bare Nb(110), ordered monolayer of the thiol C18H38S (R-SH → RS* + ½ H2, R = octadecyl), 4.34 molecules per nm², 1 per cell
functional: rev-vdW-DF2
remark: this kind of calculation missed its lab check; such tilts were far too large
cant angle of the chains from the surface normal: 37 deg

the gas-phase insertion ReCl5 + SiF2 → Re(SiClF2)Cl4
functional: PBE0-D3(BJ)//ωB97X-D3(BJ)
remark: the same calculation in ωB97M-V missed its lab check on transition metals' reaction enthalpies; strong spin-orbit coupling is left out
ΔrH(298 K): -207.2 kJ/mol

a-GaZnO (Ga:Zn = 2:1), O atom (bonded to 1 Ga and 2 Zn; 2.66 Å from the defect) at an O vacancy with one H 3.5 Å away (charge -1; as H on metal; the missing O was bonded to 2 Ga and 1 Zn; the metals nearest to the vacant site are Ga at 1.3 Å, Ga at 1.8 Å, Zn at 2.1 Å, Ga at 3.2 Å and Ga at 3.5 Å)
functional: r2SCAN
remark: not checked against measurements; a learned potential made the glass; metals trap two of the electrons; without the cell's charged background, about 0.2 eV higher per unit of positive charge; with the core hole its sign may differ
initial-state contribution to the O 1s binding energy shift from the average over O atoms in the defect-free film: -0.54 eV
defect-induced initial-state shift in the O 1s binding energy of the same atom: -0.15 eV

the first transition state in the aqueous cleavage of the Ge-Si bond of GeH2(SiH3)-SiH3 (a cluster model of SiGe) by HF with H3O⁺, 3 further explicit waters, etchant at 1 mol/L, its parts already together, dissociative path; at this point: Ge-Si breaks and 2 H transfers
functional: B3LYP-D4/C-PCM
d(Ge–Si) for the bond to the leaving group: 2.663 angstrom
magnitude of the imaginary vibrational frequency: 1077 cm^-1